surface reaction MoOCl<sub>4</sub>_ads → MoCl<sub>4</sub>_ads + O_ads on Mo(321) with 7.2 × 10¹⁴ cm⁻² of preadsorbed Cl, 1.11 nm² cell / RPBE//rev-vdW-DF2 (remark: an adsorbed state may be short-lived; it may split as it lands; the layer rearranges into a higher form than its reference, and a lower one may exist; further bonds break past the saddle; the reactant is unbound in this method, so this means little) / activation barrier from the adsorbed reactant: 0.39 eV
amorphous gallium zinc oxide with an atomic Ga:Zn ratio of 1:2, Zn atom (bonded to 3 O and 1 H; to 4 O without the defect; 1.69 Å from the defect) at an O vacancy holding two H (charge +2; as one H on metal and a hydroxyl; the missing O was bonded to 4 Zn; nearest metals Zn at 1.8 Å, Zn at 1.9 Å, Zn at 2.1 Å, Zn at 2.4 Å and Zn at 3.4 Å) / r2SCAN (remark: not checked against measurements; a learned potential made the glass; without the cell's charged background, about 0.2 eV higher per unit of positive charge; with the core hole its sign may differ) / initial-state Zn 1s binding-energy shift (relative to its element's mean in the defect-free film): 0.49 eV / initial-state Zn 1s binding-energy shift (relative to the same atom without the defect): 0.58 eV
an O vacancy near the interface of amorphous ZrO2 on amorphous SiO2, 5.7 Å into the amorphous ZrO2 from interface 2, at a site bonded to 3 Zr / HISS (remark: one site in one model; shallow levels aren't counted; a lower structure may be missing) / stable charge with the Fermi level at the VBM of amorphous ZrO2: 2 e / stable charge with the Fermi level at the CBM of amorphous ZrO2: -2 e
β-Si<sub>3</sub>N<sub>4</sub>(0001) covered with NH<sub>2</sub> (6.0 nm⁻²) and NH (6.0 nm⁻²), band of the bend of NH bonded to two Si (mixed with the torsion of NH2 bonded to Si; the lower in wavenumber of 2 such; one mode per cell) at the reacting site before the step N-H* + N-HfCl3* → (N)2HfCl2* + HCl (earlier: HfCl4 binds at N-H and loses Cl as HCl), 1.5 nm² cell / r2SCAN+rVV10 (remark: not checked against measurements) / infrared intensity (per cell, field normal to the surface): 0.4 km/mol